Task: estimate the WC result for CuAg5As2S8 (C2) (remark: doubtful).
Answer: reciprocal of the direction-averaged inverse hole effective mass 0.278 m_e

Task: estimate the r²SCAN result for Ta2Nb3Au (Cmmm).
Answer: mean separation ⟨d⟩ between tantalum and its 8 closest neighbors 2.841 Å